crystal & space group & functional & birefringence & real part of the refractive index \\
\hline
Ca1 Mo2 O7 & P2$_1$ & r²SCANh, of the electrons alone, at long wavelengths & 0.089 & 1.642 \\
Al6 O19 P4 & C2 & r²SCAN, of the electrons alone, at long wavelengths & 0.009 & 1.534 \\